First-principles data

[PBEsol, Reuss's bound at 300 K] Li4ZnP2 (space group R-3m): PBEsol Reuss bulk modulus KR at room temperature = 46.9 GPa
[PBEsol, Reuss's bound at 300 K] Cu₆P₂S (space group I4/mmm): PBEsol Reuss bulk modulus KR at room temperature = 115.9 GPa
[PBEsol, Reuss's bound at 300 K] LuZn₁₂ (space group I4/mmm): PBEsol Reuss bulk modulus KR at room temperature = 89.1 GPa
[PBEsol, Reuss's bound at 300 K] Ni3Ga4Si3 (space group Im-3m): PBEsol Reuss bulk modulus KR at room temperature = 121.1 GPa
[PBEsol, Reuss's bound at 300 K] SrPtP (space group P6₃/mmc): PBEsol Reuss bulk modulus KR at room temperature = 84 GPa
[PBEsol, Reuss's bound at 300 K] Co₃OsSb₁₂ (space group R3̄): PBEsol Reuss bulk modulus KR at room temperature = 94.8 GPa
[PBEsol, Reuss's bound at 300 K] MgSnSb₂ (space group P4̄m2): PBEsol Reuss bulk modulus KR at room temperature = 38.4 GPa
[PBEsol, Reuss's bound at 300 K] Nb₂SnC MAX phase: PBEsol Reuss bulk modulus KR at room temperature = 171 GPa [measured: bulk modulus 180 GPa (MAX phase)]